Calculated properties

formula & symmetry & case & method & result \\
\hline
Mg5Ag6In & Immm & - & DFT-PBEsol & electronic density of states near the Fermi level (within about 0.4 eV) 0.262 states/eV per atom \\
Mn2Ga2Si & P-3m1, trigonal & non-spin-polarized & DFT-PBEsol & electronic density of states near the Fermi level (within about 0.4 eV) 1.245 states/eV per atom; energy referenced to the solution from a ferromagnetic initial guess 169.0 meV per Mn atom \\